r2SCAN+rVV10 predicts that Sc₂CH₂ in P-3m1 (biaxially strained by -0.5% in the (0001) plane) has a density of states within about 0.2 eV of the Fermi energy of 0.113 states/eV per atom, a strain energy per atom of 0.499 meV atom⁻¹ and a mean in-plane normal stress in the tension-positive convention of -1.518 GPa.
PBE0-1/3 predicts that Sb₂SO₆ in C2/c has a theoretical E_gap of 5.72 eV.
DFT-PBEsol gives WPd₂Ag in P4/mmm a ⟨ρλ⟩ (orientational average) of 9.653 10⁻¹⁶ Ω m², a product of resistivity and electron mean free path in the ab plane of 9.063 10⁻¹⁶ Ω m², a ρλ figure of merit for c-axis transport of 11.10 10⁻¹⁶ Ω m², a Poisson's ratio from the Hill-averaged bulk and shear moduli of 0.322, a polycrystalline longitudinal elastic wave velocity v_l of 4.709 km s⁻¹ and a polycrystalline transverse sound velocity of 2.415 km s⁻¹.
DFT-PBEsol gives Ca₅TeSe₄ in Immm an incompressibility of 49 GPa.
DFT-PBEsol gives Sn₅GeSi₃C₃ in Cm (biaxially strained by +1% in the (010) plane) an atomic volume of 20.6 Å³/atom.
DFT-r2SCAN gives YInGa2N4 in I-4 (-3.6% biaxial strain in the (001) plane) a strain energy per atom of 16.31 meV atom⁻¹ and a mean in-plane normal stress in the tension-positive convention of -5.573 GPa.
DFT-r2SCAN gives Cd₂PtAg in P4/mmm a ρ of 12.26 g/cc, a mean nearest-neighbor separation of 2.878 Å, a unit-cell parameter a of 2.988 Å, a c lattice constant of 8.008 Å and a Cd-site bond length averaged over the 13 nearest neighbours of 3.004 Å.
DFT (LDA) gives TaV₂C in Cmcm (remark: doubtful: it includes the strain energy of another functional's geometry) a ΔE_f of -0.43 eV atom⁻¹.
DFT-PBEsol gives MgSc₂In in Cmcm a ΔE_f of -0.33 eV atom⁻¹.
DFT-HSE06 predicts that Rb₂K₃NaO₂Te in Pmm2 (remark: doubtful: it includes the strain energy of another functional's geometry) has a ΔE_f of -1.03 eV atom⁻¹.
TPSS predicts that Rh₂Sn₃Pb in Fmm2 (remark: doubtful: it includes the strain energy of another functional's geometry) has a ΔE_f of -0.38 eV atom⁻¹.
vdW-DF3-opt1 predicts that Mg₂ScPd in F-43m has an atomic volume of 18.4 Å³/atom.